{"compound": "α-Ti", "space_group": "P63/mmc", "system": "W on Ti's site", "method": "DFT (PBEsol)", "remark": "this method missed its lab check", "lowest eigenvalue of the elastic dipole tensor (positive for lattice expansion) [eV]": -4.5, "intermediate eigenvalue of the elastic dipole tensor (positive for lattice expansion) [eV]": -1.0, "largest principal value of the elastic dipole tensor (positive for lattice expansion) [eV]": 1.5}
{"compound": "wurtzite GaN", "system": "Al interstitial defect, ground-state configuration along the migration path", "method": "r2SCAN meta-GGA", "remark": "not checked against measurements", "lowest principal value of the defect elastic dipole, q = +3, Fermi energy at the valence-band maximum (expansion positive) [eV]": 9.3, "middle eigenvalue of the elastic dipole tensor, charge state +3, EF at the valence band maximum (positive for lattice expansion) [eV]": 19.5, "elastic dipole tensor, max. principal value (q = +3, EF at VBM, > 0 for expansion) [eV]": 19.5}
{"compound": "hexagonal La2O3", "system": "interstitial O complexed with Si on the La site, ground-state configuration in each charge state", "method": "DD-r²SCAN", "remark": "the pair may not be bound; not checked against measurements", "lowest principal value of the defect elastic dipole, q = +1, Fermi energy at the valence-band maximum (expansion positive) [eV]": -5.0, "middle eigenvalue of the elastic dipole tensor, charge state +1, EF at the valence band maximum (positive for lattice expansion) [eV]": -0.3, "elastic dipole tensor, max. principal value (q = +1, EF at VBM, > 0 for expansion) [eV]": 14.6}
{"compound": "corundum (Al2O3)", "system": "Cu on the Al site, ground-state configuration in each charge state", "method": "r2SCAN meta-GGA", "remark": "not checked against measurements", "lowest principal value of the defect elastic dipole, q = -2, Fermi energy at the valence-band maximum (expansion positive) [eV]": 1.8, "middle eigenvalue of the elastic dipole tensor, charge state -2, EF at the valence band maximum (positive for lattice expansion) [eV]": 21.7, "elastic dipole tensor, max. principal value (q = -2, EF at VBM, > 0 for expansion) [eV]": 21.7}
{"compound": "wurtzite AlN", "space_group": "P63mc", "system": "As on N's site next to a vacancy of N, in the lowest form on its migration path", "method": "DFT (PBEsol)", "remark": "a rival form or path lies close; not checked against measurements", "lowest principal value of the defect elastic dipole, q = +1, Fermi energy at the valence-band maximum (expansion positive) [eV]": 16.6, "middle eigenvalue of the elastic dipole tensor, charge state +1, EF at the valence band maximum (positive for lattice expansion) [eV]": 17.7, "elastic dipole tensor, max. principal value (q = +1, EF at VBM, > 0 for expansion) [eV]": 23.4}
{"compound": "WC-type TaN", "system": "Zn on the Ta site", "method": "DFT (PBEsol)", "remark": "not checked against measurements", "lowest eigenvalue of the elastic dipole tensor (positive for lattice expansion) [eV]": -6.2, "intermediate eigenvalue of the elastic dipole tensor (positive for lattice expansion) [eV]": 1.2, "largest principal value of the elastic dipole tensor (positive for lattice expansion) [eV]": 1.2}
{"compound": "cubic Y2O3", "system": "N on the O site, ground-state configuration in each charge state", "method": "DD-r²SCAN", "remark": "the supercell may bias an open shell's anisotropy; not checked against measurements", "lowest principal value of the defect elastic dipole, q = +2, Fermi energy at the valence-band maximum (expansion positive) [eV]": -0.5, "middle eigenvalue of the elastic dipole tensor, charge state +2, EF at the valence band maximum (positive for lattice expansion) [eV]": 4.5, "elastic dipole tensor, max. principal value (q = +2, EF at VBM, > 0 for expansion) [eV]": 10.8}
{"compound": "rock-salt MgO", "system": "N on the O site, ground-state configuration in each charge state", "method": "HSE06 hybrid DFT", "remark": "the supercell may bias an open shell's anisotropy; not checked against measurements", "lowest principal value of the defect elastic dipole, q = +1, Fermi energy at the valence-band maximum (expansion positive) [eV]": 2.3, "middle eigenvalue of the elastic dipole tensor, charge state +1, EF at the valence band maximum (positive for lattice expansion) [eV]": 2.3, "elastic dipole tensor, max. principal value (q = +1, EF at VBM, > 0 for expansion) [eV]": 9.2}
{"compound": "diamond cubic Si", "space_group": "Fd-3m", "system": "Ti on Si's site, in its lowest form at each charge", "method": "HSE06 hybrid DFT", "lowest principal value of the defect elastic dipole, q = -1, Fermi energy at the valence-band maximum (expansion positive) [eV]": 5.3, "middle eigenvalue of the elastic dipole tensor, charge state -1, EF at the valence band maximum (positive for lattice expansion) [eV]": 5.3, "elastic dipole tensor, max. principal value (q = -1, EF at VBM, > 0 for expansion) [eV]": 8.1}
{"compound": "BN", "space_group": "No. 216", "system": "B vacancy complexed with C on the B site, ground-state configuration in each charge state", "method": "HSE06 hybrid DFT", "remark": "not checked against measurements", "lowest principal value of the defect elastic dipole, q = -2, Fermi energy at the valence-band maximum (expansion positive) [eV]": 1.5, "middle eigenvalue of the elastic dipole tensor, charge state -2, EF at the valence band maximum (positive for lattice expansion) [eV]": 3.1, "elastic dipole tensor, max. principal value (q = -2, EF at VBM, > 0 for expansion) [eV]": 5.3}
{"compound": "rutile GeO2", "space_group": "P42/mnm", "system": "interstitial B, in the lowest form on its migration path", "method": "DFT (PBEsol)", "remark": "not checked against measurements", "lowest principal value of the defect elastic dipole, q = +3, Fermi energy at the valence-band maximum (expansion positive) [eV]": 12.8, "middle eigenvalue of the elastic dipole tensor, charge state +3, EF at the valence band maximum (positive for lattice expansion) [eV]": 12.8, "elastic dipole tensor, max. principal value (q = +3, EF at VBM, > 0 for expansion) [eV]": 14.6}
{"compound": "monoclinic HfO2", "space_group": "No. 14", "system": "Al on the Hf site, ground-state configuration in each charge state", "method": "r2SCAN meta-GGA", "remark": "not checked against measurements", "lowest principal value of the defect elastic dipole, q = -1, Fermi energy at the valence-band maximum (expansion positive) [eV]": -14.8, "middle eigenvalue of the elastic dipole tensor, charge state -1, EF at the valence band maximum (positive for lattice expansion) [eV]": -4.2, "elastic dipole tensor, max. principal value (q = -1, EF at VBM, > 0 for expansion) [eV]": -0.3}